- reaction SiH3SiH(g) → Si(SiH3)(g) + H(g): B2GP-PLYP-D3(BJ)//ωB97X-D3(BJ) (remark: not checked against measurements) BDE at 0 K 3.10 eV